Formula  Symmetry  Functional  Result
Ti3O4  I4/mmm  GGA-PBEsol  atomic volume 9.7 A^3/atom
Al2B5N6P  R3m  GGA-PBEsol  θD from elastic constants 1113 K